1H-CaAlSi by DFT-r2SCAN => average QTAIM charge of Ca 1.36 e, average QTAIM charge of Al 1.22 e, average QTAIM charge of Si -2.58 e
sodium barium neptunium bromide NaBaNpBr6 (No. 163) by r2SCAN+U => Np-site μ_spin magnitude (incl. SOC) 3.65 Bohr magnetons, net spin moment with SOC 3.88 μB per formula unit
iron gallium chloride Fe2GaCl8 (No. 8) by r2SCAN+U+rVV10 => valence band edge splitting ΔEv between spin channels 0.52 eV, energy separation between the spin-up and spin-down conduction band minima 1.77 eV
Ta4Mn3Fe (Pmmm) by DFT-r2SCAN => E_form -0.09 eV atom⁻¹